| Crystal | Symmetry | Functional | DOS within ~0.4 eV of EF [states/eV per atom] |
|---|---|---|---|
| Y4Sb3Te | Cmmm | r²SCAN | 0.263 |